First-principles data

Compound, Space group, System, Functional, Remark, Result
MgAl₂O₄ spinel, Fd-3m, +1.2% uniaxial strain along [111], RS-DDH, -, calculated lowest direct band-gap energy E_dir 8.668 eV
Sc4Au3In, R-3m, at 3 GPa, r²SCAN+D3(BJ)-ATM, -, "near-Fermi-level density of states (DOS, window half-width ≈ 0.2 eV) 0.651 states/eV per atom"
AgZn₂AlSO₃, Cm, -, r2SCAN, -, reciprocal of the direction-averaged inverse hole effective mass 2.425 m_0; ω_max(Γ) of the simulation cell 727.4 cm⁻¹; enthalpy of mixing ΔH_mix from the I-42m end members AgZn₂AlS₄ and AgZn₂AlO₄ 33.69 meV atom⁻¹
MgB₂Se₂S₂, Cm, -, r²SCAN+D3(BJ)-ATM, doubtful: it includes the strain energy of another functional's geometry, E_f -0.6 eV atom⁻¹
CsH₂I, Pmmn, -, PBEsol+D3(BJ), doubtful, reciprocal of the direction-averaged inverse hole effective mass 1.219 m_0
PdAgO₂, Pmmm, -2% biaxial strain in the (001) plane, LAK, -, calculated electronic band gap 0.0 eV
Cd₂HgZnS₃Se, Pm, -, mBJ, -, average electron effective mass 0.21 m_0
chalcopyrite AgInS2, I-42d, +3% shear strain between [100] and [001], HSE06, without LO-TO splitting, highest-frequency Γ mode without LO–TO splitting 331 cm⁻¹
MgZnZrTiN4, P2/m, -, r2SCAN, doubtful, reciprocal of the direction-averaged inverse hole effective mass 0.758 m_0
Rb₂BiSbO₄, C2, -, r2SCAN, -, E_f -1.6 eV atom⁻¹
BeOsGe, I4mm, -, N12, without LO-TO splitting, highest-frequency Γ mode without LO–TO splitting 498 cm⁻¹
GaAl3P3Sb, Pmm2, -, LAK, -, calculated lowest direct band-gap energy E_dir 1.492 eV
ordered Sn₀.₅Ge₂.₅Nb₂, R3m, -, PBEsol, -, calculated electronic band gap 0.0 eV
CaLaLuZn, I4/mmm, -, PET-OMat-S (machine-learned potential), -, elastic tensor component C44 21.09 GPa; Poisson's ratio from the Hill-averaged bulk and shear moduli 0.246; longitudinal acoustic velocity (polycrystalline average) 3.147 km/s; transverse elastic wave velocity in the polycrystal 1.827 km/s; Debye temperature Θ_D from the average sound velocity 192.0 K
ZrTiPd₂Si₄, P4mm, -, HSE03, -, "near-Fermi-level density of states (DOS, window half-width ≈ 0.2 eV) 0.439 states/eV per atom"
Ga₅N₄As, R3m, -, LDA, -, "near-Fermi-level density of states (DOS, window half-width ≈ 0.2 eV) 0.134 states/eV per atom"
IrPtNiSi₃, R3m, -, HSE06, -, frequency of the lowest Γ-point optical mode (negative values denote imaginary frequencies) 73.85 cm⁻¹
SrRu₂GeAs, I4mm, -, optB86b-vdW, -, E_f -0.6 eV atom⁻¹
Ba₂Rh, Fm-3m, -, HSE06, -, frequency of the lowest Γ-point optical mode (negative values denote imaginary frequencies) 66.64 cm⁻¹
Cr₂CP₂, C2/m, on the lattice of V2CP2, HSE06+D3(BJ), without LO-TO splitting, highest-frequency Γ mode without LO–TO splitting 679 cm⁻¹
V2Ni2PtPd, Pmm2, -, HSE06, -, calculated electronic band gap 0.0 eV
SrNbNO₂, Ima2, -, PET-OMAD-S (machine-learned potential), -, frequency of the lowest Γ-point optical mode (negative values denote imaginary frequencies) -73.03 cm⁻¹
SrAl₂Te₂Se₂, Pnc2, -, PBEsol, -, static dielectric constant κ 11
NaIBr₂, P6₃/mmc, -, WC, -, E_f -1.0 eV atom⁻¹